We ran SOGGA on AuIn2 (Fm-3m) (remark: doubtful) and found that its electronic density of states near the Fermi level (within about 0.4 eV) is 0.315 states/eV per atom.
We ran r²SCAN+rVV10 on neutral Co on the Sb site (Co_Sb) in CoNiInSb (#51) (periodic cell with 32 atoms) and found that its electronic density of states near the Fermi level (within about 0.4 eV) is 0.582 states/eV per atom, its near-EF spin polarization is -21.79 %, its M_tot per cell is 11.91 Bohr magnetons and its maximum local spin moment is 2.251 Bohr magnetons.
When a neutral Pt vacancy (12-fold site) in LaPt3B (Pm) (30-atom cell) is calculated with r2SCAN meta-GGA, the electronic density of states near the Fermi level (within about 0.4 eV) is 0.236 states/eV per atom.
When a neutral In vacancy (next to 6 As) in In3As2Sb (P-3m1) (24-atom cell) is calculated with HSE12s, the electronic density of states near the Fermi level (within about 0.4 eV) is 0.415 states/eV per atom.
We ran rVV10 on WMo2VSe8 (#25) and found that its electronic density of states near the Fermi level (within about 0.4 eV) is 0.383 states/eV per atom.
When MnFe5 (#191) is calculated with DFT (PBEsol), the electronic density of states near the Fermi level (within about 0.4 eV) is 1.505 states/eV per atom.
We ran PBEsol+D3(BJ) on a P substitutional on Ge (P_Ge) (next to 2 Ge and 2 Sn) in ordered Sn0.5Ge0.5 (#8) (1-in-18 replacement) and found that its electronic density of states near the Fermi level (within about 0.4 eV) is 0.154 states/eV per atom.
We ran r2SCAN meta-GGA on a neutral C interstitial defect (C_i) in Ni2H (#164) (periodic cell with 27 atoms) and found that its electronic density of states near the Fermi level (within about 0.4 eV) is 0.991 states/eV per atom, its M_tot per cell is 0.000 Bohr magnetons and its maximum local spin moment is 0.000 Bohr magnetons.
When a neutral Ba vacancy (13-fold site) in Ba4BiTeO (Cmcm) (28-atom cell) is calculated with r²SCAN+SOC, the electronic density of states near the Fermi level (within about 0.4 eV) is 0.451 states/eV per atom.
We ran r2SCAN meta-GGA on SrCaIrPtSn4 (#38) and found that its electronic density of states near the Fermi level (within about 0.4 eV) is 0.358 states/eV per atom, its isotropic shear modulus μ (Hill approximation) is 33.96 GPa, its Hill-averaged Young's modulus is 87.48 GPa, its ΔH_mix relative to Sr2IrPtSn4 (Amm2) and Ca2IrPtSn4 (Amm2) is 3.915 meV atom⁻¹, its Poisson's ratio from the Hill-averaged bulk and shear moduli is 0.288 and its vL (polycrystal) is 3.623 km s⁻¹.
When an Ag substitutional on Pt (Ag_Pt) (next to 3 Ca, 3 In, 1 La and 4 Pt) in CaLaPt4In2 (#187) (1-in-16 replacement) is calculated with rev-vdW-DF2, the electronic density of states near the Fermi level (within about 0.4 eV) is 0.452 states/eV per atom.
We ran SOGGA11 on a Sn substitutional on Nb (Sn_Nb) in L12 NbRh3 (doped with 25% tin) and found that its electronic density of states near the Fermi level (within about 0.4 eV) is 0.738 states/eV per atom.